Simulation summary

Compound; Symmetry; System; Functional; sum of Ni atomic spin populations [electrons]; sum of O atomic spin populations [electrons]; sum of Ti atomic spin populations [electrons]
anatase TiO2; I41/amd; Ni on Ti's site, charge -1, spin 1/2, about D2d symmetry; r²SCAN on HSE06 geometries; 0.88; 0.04; 0.08